1. HfO2 (Pca21), C substitutional on O (CO), at the O site with 4 Hf neighbors (average distance 2.18 Å), spin moment 1 μB in the +3 charge state and 0 μB in the +2 charge state: HSE06 (remark: it has rearranged away from the named sites; such values missed their lab check) relaxation energy (charge +3, from the geometry of charge +2) 1.21 eV, Huang Rhys factor (charge +3, from the geometry of charge +2) 34, effective phonon energy (charge +3, along the +3/+2 configuration coordinate) 30 meV, relaxation energy (charge +2, from the geometry of charge +3) 1.16 eV, Huang Rhys factor (charge +2, from the geometry of charge +3) 34, effective phonon energy (charge +2, along the +3/+2 configuration coordinate) 29 meV
2. H-covered AlN(000-1) surface, reaction AlCH3(g) + H* → AlH(CH3)* (insertion in a surface bond) at a surface N atom, 0.75 ML H (per top-layer atom), cell area 1.00 nm²: transition-state theory on RPBE//r2SCAN+rVV10 (remark: not checked against measurements) log10 of the rate of crossing the barrier in s⁻¹ (from the gas at 1 Torr, per free site, 1600 °C) 2.7, log10 of the rate constant of crossing the barrier in s⁻¹ (from the adsorbed state, 1100 °C) 10.7, log10 of the rate constant of crossing the barrier in s⁻¹ (from the adsorbed state, 1350 °C) 11.1, log10 of the rate constant of crossing the barrier in s⁻¹ (from the adsorbed state, 1600 °C) 11.4
3. (101) surface of α-cristobalite SiO2 with a single-silanol density of 4.9 nm⁻², surface O atom (bonded to Si, and to W of the adsorbate; 0.3 Å below the adsorbate-free surface's top heavy atom) beside the adsorbed product of the step O-WCl4* + AlMe3 → O-WMeCl3* + AlMe2Cl (earlier: WCl5 binds at O-H and loses Cl as HCl), at a coverage of 0.61/nm²: r2SCAN+rVV10 (remark: the product may have lower forms) bond length O-Si 1.65 Å, bond length O-W (to the adsorbate) 1.85 Å
4. the reaction SiH3Cl* → SiH2Cl* + H* on Si-terminated CoSi2(111) precovered with 0.7 iPr-dad per nm², 1.49 nm² cell, iPr-dad: 1,4-diisopropyl-1,4-diazabutadiene: harmonic transition-state theory on r2SCAN+rVV10//rev-vdW-DF2 (remark: the same calculation in rev-vdW-DF2 missed its lab check on clean surfaces' barriers; the saddle is mainly another motion than the bond's breaking; DFT didn't follow the whole path) log10 of the forward rate constant in s⁻¹ (200 °C) 9.8, log10 of the forward rate constant in s⁻¹ (300 °C) 10.1, log10 of the forward rate constant in s⁻¹ (400 °C) 10.4, log10 of the backward rate constant in s⁻¹ (300 °C, per site at unit coverages) -1.3, log10 of the reaction probability per collision from the gas (300 °C, if the layer doesn't block it) -1.8